DFT results

At the r2SCAN+rVV10 level, C15H18N2O2 (P1) shows a dNN(H–N) of 1.02 Å, a dNN(C–H) of 1.08 Å, a dNN(C–O) of 1.23 Å and a shortest C–C bond length of 1.35 Å.